SnSi₆C₇ (R3m) by DFT-LDA (remark: doubtful: it includes the strain energy of another functional's geometry) => heat of formation -0.03 eV per atom
PtPdNi₂Ge₄ (Pm), +1% biaxial strain in the (001) plane by DFT (PBE) => calculated band gap 0.00 eV
ordered Sn₀.₂Si₀.₈C (P3m1), +4.5% uniaxial strain along [11-20], other dimensions held by rSCAN => directional harmonic mean hole mass ⟨1/m_h*⟩⁻¹ 0.588 m_e
LaBi2FeO6 (R3), at 10 GPa by DFT (PBEsol) => calculated band gap 0.87 eV
Mn6AlSnC2 (P4/mmm) by SevenNet-0 (machine-learned potential) => heat of formation -0.16 eV per atom
Pt₆GeSb (I4mm) by DFT (PBE) => heat of formation -0.18 eV per atom
CdSO₃ (P2₁/m) by DFT-LDA (remark: doubtful: it includes the strain energy of another functional's geometry) => heat of formation -1.50 eV per atom
CSi₅ (P3m1) by r2SCAN meta-GGA (remark: doubtful) => near-Fermi-level density of states (DOS, window half-width ≈ 0.2 eV) 0.059 states/eV per atom
NiAs-type MoN (P6₃/mmc), +0.75% biaxial strain in the (10-10) plane by DFT (PBE) => calculated band gap 0.00 eV [measured: unstrained MoN (hexagonal, ordered, P63mc): band gap = 0 eV (a metal, no gap)]
Mg2TeS (P-4m2) by DFT (PBE) => density 3.061 g cm⁻³, average distance from each atom to its closest neighbor 2.582 angstrom, a 4.323 angstrom, lattice constant c 6.047 angstrom, average distance from the Mg site to its 4 nearest neighbors 2.643 angstrom
Ti₃SeS₂ (Cm), +0.8% uniaxial strain along [100] by CHGNet 0.3.0 (machine-learned potential) => strain-induced change in total energy 0.248 meV/atom, applied uniaxial stress (σ > 0 for tension) 0.663 GPa
InGa₂Al₅N₈ (P4̄2m), -1.5% biaxial strain in the (001) plane by DFT (PBE) => strain perpendicular to the (001) plane 1.613 %